First-principles data

Au5 Cr1 (C2/m) was studied in r²SCAN, where its lattice parameter a equals 5.057 Å, its b-axis length equals 8.636 Å, its cell parameter along the c axis equals 5.025 Å, its D_calc equals 16.65 g/cm3, its mean NN distance equals 2.858 Å and its lattice angle β of the conventional cell equals 109.6 °.

Cu1 Pd1 Sn4 (P4/mmm) was studied in GGA-PBEsol, where its elastic constant C33 equals 125.5 GPa, its elastic constant C44 equals 12.98 GPa, its Poisson's ratio νH in the Hill approximation equals 0.402, its polycrystalline P-wave velocity equals 3.641 km s⁻¹, its shear sound speed (polycrystalline) equals 1.474 km s⁻¹ and its Debye characteristic temperature from elastic data equals 177.2 K.

Within vdW-DF-cx, Al1 Ga1 S2 Se1 (Cmc2₁) ((010) in-plane biaxial strain of +0.8%) is found to have a calculated Eg of 2.28 eV.

Au1 Pd2 Pt1 (P4/mmm) ((001) in-plane biaxial strain of +3%) was studied in r²SCAN+SOC, where its electronic density of states near the Fermi level (within about 0.2 eV) equals 1.197 states/eV per atom, its average band velocity magnitude at EF equals 2.787 10⁵ m/s and its average in-plane normal stress (+ tensile, − compressive) equals 3.422 GPa.

Within r²SCAN, Au1 Mn1 Pd2 (Fm-3m) is found to have an electronic density of states near the Fermi level (within about 0.2 eV) of 0.223 states/eV per atom, an average band velocity magnitude at EF of 8.317 10⁵ m/s, a degree of spin polarisation around EF of 0.00 % and a maximum spin magnetic moment on a single atom of 4.176 Bohr magnetons.

Cu4Co8Sn3Si (R-3m) (at 8 GPa) was studied in PET-OMat-S (machine-learned potential), where its atomic volume equals 12.0 Å³/atom.

In3 Pt1 Zr4 (P4/mmm) was studied in r²SCAN+SOC, where its electronic density of states near the Fermi level (within about 0.2 eV) equals 0.658 states/eV per atom.

Within r²SCAN0, Ga4AlBP6 (P3m1) is found to have a calculated minimum direct energy gap of 2.419 eV.

Within GGA-PBEsol, ε1-Cu₃Ge (Pmmn) ((001) in-plane biaxial strain of -1%) is found to have an electronic density of states near the Fermi level (within about 0.2 eV) of 0.276 states/eV per atom, an energy difference ΔE with respect to the unstrained lattice of 1.800 meV per atom and an average in-plane normal stress (+ tensile, − compressive) of -2.065 GPa.

Within MACE-MPA-0 (machine-learned potential), Cu1 Mn4 Ti5 (P4/mmm) is found to have a modulus of rigidity (Hill average) of 58.34 GPa, a VRH Young's modulus of 154.5 GPa, an elastic constant C11 of 266.0 GPa, an elastic constant C12 of 90.23 GPa, an elastic constant C13 of 103.2 GPa and an elastic constant C33 of 199.0 GPa.

C10H6B2F4N4 (C2/m) (at 4 GPa) was studied in HSE06+D3(BJ) (remark: without LO-TO splitting), where its maximum zone-center phonon frequency (no LO-TO splitting) equals 3529 cm⁻¹.

Within r²SCAN, O3 Pt1 Zn1 (Cmmm) is found to have a hole eff. mass (directional harmonic avg.) of 1.371 m₀ and a median optical transition energy E_med of 5.161 eV.

Within GGA-PBEsol, Ge2 Ir1 Pd1 Ru4 (P-4m2) (using the Fe₄IrPdGe₂ cell parameters) is found to have an electronic density of states near the Fermi level (within about 0.2 eV) of 0.665 states/eV per atom.

Within r²SCAN, Al10 As1 In2 P7 Sb4 (Cm) is found to have a hole eff. mass (directional harmonic avg.) of 0.324 m₀.

Fe3 Ir1 (P4/mmm) was studied in GGA-PBEsol, where its polycrystalline P-wave velocity equals 5.447 km s⁻¹, its shear sound speed (polycrystalline) equals 2.891 km s⁻¹ and its Debye characteristic temperature from elastic data equals 417.2 K.

As1 F6 N1 O2 (C2/m) (P = 1 GPa) was studied in HSE06+D3, where its calculated minimum direct energy gap equals 6.099 eV.

Within SevenNet-0+D3(BJ) (machine-learned potential), Sr3Al3Ge2TaO14 (P321) is found to have a lowest optical phonon frequency at Γ (imaginary shown as negative) of 70.04 cm⁻¹.

Within MACE-MPA-0 (machine-learned potential), O6 Pb2 Si1 Ti1 (P4/mmm) is found to have a bulk modulus B0 of 179 GPa.

Ag1 C1 Mn1 Sc2 (P4/mmm) was studied in MVS, where its calculated Eg equals 0.00 eV.

Within GGA-PBEsol, Al3 Co1 Cu1 Hf3 Pd1 (P-6) is found to have an atomic volume of 15.9 Å³/atom.

Within r²SCAN, Al1 C3 Cr2 Ta2 (P6₃/mmc) is found to have a magnetization M of 0.37 μ_B/atom.

Within BLYP, Au3 Mg4 Pb1 (R-3m) is found to have an atomic volume of 21.1 Å³/atom.

Sr2Ti3O8 (C2/m) was studied in ωB97X, where its calculated minimum direct energy gap equals 9.672 eV and its median optical transition energy E_med equals 14.11 eV.

Within rev-vdW-DF2, Cu2 O5 Ru1 (I4mm) is found to have an atomic volume of 16.7 Å³/atom.